formula	symmetry	case	method	theoretical E_gap [eV]	experiment
ordered Mg₀.₅Zn₀.₅O	P3m1	(11-20) surface plane, film 9.8 angstroms in thickness	HSE06	3.77	Mg0.5Zn0.5O (alloy): band gap = 4.5 eV (film)